Simulation summary

Formula, Symmetry, System, Theory, Remark, Result
Al1 Pd3, "P4/mbm, No. 127", -, TM, -, formation energy -0.6 eV per atom
Au2 In2 Sn1 (010) surface, "P21/m, No. 11", d_slab = 4.7 Å, DFT (LDA), doubtful: it includes the strain energy of another functional's geometry, surface energy 0.9 J/m²
ordered Sn0.25Si0.25Ge0.5, "Pmc21, No. 26", "Nb dopant on a Sn site (site 2 of 2), substitution level 1/8", DFT (r2SCAN), -, substitution energy 2.0 eV
Nb1 O5 V1, "Pnma, No. 62", "Ge dopant on an O site (site 3 of 4), substitution level 1/20", mBEEF, -, net spin moment of the cell 2 μB
Pt1 S6 Zr2, "P-3m1, No. 164", "neutral Pt antisite on the Zr site, 36 atoms per supercell", HSE06+D3(BJ), -, calculated widest gap near the Fermi level 1.243 eV; calculated gap between filled and empty levels 1.243 eV
zircon-type ScAsO4, "I41/amd, No. 141", -, DFT (r2SCAN), -, elastic constant C33 369.4 GPa; elastic constant C44 87.05 GPa; Poisson's ratio (Hill average) 0.295; longitudinal speed of sound in a polycrystal 7.798 km/s; transverse speed of sound in a polycrystal 4.207 km/s; elastic Debye temperature 616.8 K
Co4 Mn1 Ti1, "F-43m, No. 216", -, SOGGA, -, density of states within about 0.4 eV of the Fermi level 1.172 states/eV per atom; spin polarisation near the Fermi level -39.74 %; largest spin moment on one atom 3.309 μB
ZrS, P4/nmm, "(100) surface, 8.9 Å film", r²SCAN+SOC, -, work function 3.2 eV